First-principles data

compound & space group & theory & net magnetic moment μ [μB/atom] \\
\hline
Mo2ScBa3O9 & Cm & r2SCAN+U & 0.00 \\
Pa6FeCl15 & I4/mmm & r2SCAN+U+rVV10 & 0.00 \\
RaVN2 & Cmce & r²SCAN & 0.00 \\
VAlGa2O6 & C2/c & r2SCAN+U & 0.00 \\
AgCaBr4 & P2_1/c & r2SCAN+rVV10 & 0.00 \\
FeCoSi2 & P21 & r²SCAN & 0.26 \\
Zr2PaNa3Se6 & P-1 & r²SCAN & 0.00 \\
AlZn2Ti3 & P4/mmm & r²SCAN & 0.00 \\
Ir3Rh2Nb3 & Immm & r²SCAN & 0.00 \\
In2MnCsBr5 & I4/mcm & r2SCAN+U+rVV10 & 0.00 \\
OsZrNa2O6 & Fm-3m & r²SCAN & 0.00 \\
Ni6Fe2V & C2/m & r²SCAN & 0.88 \\
AlCo6La12 & Im-3 & r²SCAN & 0.04 \\
CoMnAs2 & P-3m1 & r²SCAN & 1.07 \\
ZnZr4 & I4/m & r²SCAN & 0.09 \\
Pt3Pd12Mg & P4/mmm & r²SCAN & 0.23 \\
Ni12FeAs3 & P4/mmm & r²SCAN & 0.57 \\
RhRuBa2Si2 & P-4m2 & r2SCAN+rVV10 & 0.12 \\
Tc2O3F3 & R-3 & r²SCAN & 0.00 \\
V2PaLaO8 & I-4 & r²SCAN & 0.17 \\
Mg5Sc6Ge & Cmmm & r²SCAN & 0.00 \\
Ni2Zn & C2/m & r²SCAN & 0.18 \\
Co2MgY2 & P4/mbm & r²SCAN & 0.00 \\
MoTi2Te6 & C2/m & r2SCAN+rVV10 & 0.00 \\
Ru5CrSi4 & P4/mmm & r²SCAN & 0.00 \\
VNiPd6 & P4/mmm & r²SCAN & 0.00 \\
CuNiS2O8 & P2_1/c & r2SCAN+U & 0.00 \\
Rh6Ti5Hf & Immm & r²SCAN & 0.00 \\
MoMnSr2O6 & I4/m & r2SCAN+U & 0.00 \\
InLa4Ge & P2_1/m & r²SCAN & 0.09 \\
RuMn8Mo3 & P3m1 & r²SCAN & 0.00 \\
C14H10Br2CuN4 & P2_1/c & r2SCAN+rVV10 & 0.00 \\